{"compound": "K1 Mn1 O4 Ti1", "space_group": "Pmc21", "method": "PBE+U", "magnetization M [μ_B/atom]": 0.57}
{"compound": "Mg1 O4 Si1 Zn1", "space_group": "Imma", "system": "uniaxial [010] strain of +2.4%", "method": "PBEsol", "mean atomic volume [Å3/atom]": 9.7}
{"compound": "Ba1 O4 Se1", "space_group": "F-43m", "system": "P = 10 GPa", "method": "r2SCAN", "calculated lowest direct bandgap [eV]": 4.252}
{"compound": "Mn1 O2", "space_group": "P42nm", "system": "P = 8 GPa", "method": "LDA", "magnetization M [μ_B/atom]": 0.00}